First-principles data

At the MACE-MPA-0 (machine-learned potential) level, AlMn5Tl2 in #139 (remark: not the ground state; doubtful: it relaxed to a cell whose proportions differ from the given one's by over 8%; without LO-TO splitting) shows a maximum zone-center phonon frequency (no LO-TO splitting) of 270 cm^-1. At the PET-OMat-S (machine-learned potential) level, Cs8SSeTe2 in #10 (remark: without LO-TO splitting) shows a maximum zone-center phonon frequency (no LO-TO splitting) of 124 cm^-1. At the DFT-r2SCAN level, Cr2O5Pb in #11 (remark: not the ground state; without LO-TO splitting) shows a maximum zone-center phonon frequency (no LO-TO splitting) of 861 cm^-1. At the EAM (force field) level, AlPt2Ti in #123 ((001)-plane biaxial strain: -3%) (remark: doubtful: it relaxed to a cell whose proportions differ from the given one's by over 8%; without LO-TO splitting) shows a maximum zone-center phonon frequency (no LO-TO splitting) of 268 cm^-1. According to DFT-PBEsol, AlIn2P3 in #44 (cell parameters taken from In2AlAs3) (remark: without LO-TO splitting) has a maximum zone-center phonon frequency (no LO-TO splitting) of 355 cm^-1. At the r2SCAN+D3(BJ) level, C7H5F2NO in P21 (at 2 GPa) (remark: without LO-TO splitting) shows a maximum zone-center phonon frequency (no LO-TO splitting) of 3312 cm^-1. At the MACE-MPA-0 (machine-learned potential) level, Pd4SnU in #216 (remark: without LO-TO splitting) shows a maximum zone-center phonon frequency (no LO-TO splitting) of 259 cm^-1. According to DFT-PBEsol, NpPt in #63 ((001)-plane biaxial strain: +1%) (remark: without LO-TO splitting) has a maximum zone-center phonon frequency (no LO-TO splitting) of 129 cm^-1. According to r2SCAN+D3(BJ), Cl8OPSb in #62 (P = 0.5 GPa) (remark: without LO-TO splitting) has a maximum zone-center phonon frequency (no LO-TO splitting) of 1151 cm^-1. According to MACE-MPA-0 (machine-learned potential), Sr3ZrFeRuO9 in P3m1 (remark: without LO-TO splitting) has a maximum zone-center phonon frequency (no LO-TO splitting) of 764 cm^-1. At the DFT-PBEsol level, Mn2Pu in #194 (remark: doubtful; without LO-TO splitting) shows a maximum zone-center phonon frequency (no LO-TO splitting) of 313 cm^-1. According to PET-OMat-S (machine-learned potential), W4NbMo5 in P4/mmm (remark: without LO-TO splitting) has a maximum zone-center phonon frequency (no LO-TO splitting) of 263 cm^-1.